Computed values

SrGe<sub>5</sub>Te<sub>6</sub> (space group C2/m) was studied in PBEsol (remark: doubtful), where its mean electron effective mass equals 0.10 electron masses.
AgGaS2 (space group R-3m) (+0.75% shear strain between [11-20] and [1-100]) was studied in r2SCAN+rVV10 (remark: doubtful), where its mean electron effective mass equals 0.32 electron masses.